Computed values

Formula	Case	Theory	Remark	log10 of the net rate per site in s⁻¹ at 150 °C, for this reaction in the absence of competing ones	log10 of the net rate per site in s⁻¹ at 250 °C, for this reaction in the absence of competing ones	log10 of the net rate per site in s⁻¹ at 350 °C, for this reaction in the absence of competing ones
amorphous SiO2 with 4.1 OH per nm²	reaction [C5H13O2Si]* + Mo(PhEt)2 → [C5H13O2Si]Mo(PhEt)* + PhEt (Mo(PhEt)2 = bis(ethylbenzene)molybdenum) at a full inhibitor layer of trimethoxy(propyl)silane (bound by Si(nPr)(OMe)3 + H* → SiC5H13O2* + CH4O; 2.8 per nm²), less one molecule per cell,, 1.45 nm² cell, gas at 10 Pa	transition-state theory on optB88-vdW//r²SCAN+rVV10	not checked against measurements; from a constrained structure, not a true saddle; one patch of a glass that a learned potential made; the constraint may raise the top; the slab has a lower form; with estimated vibrations	-21.5	-17.7	-15.2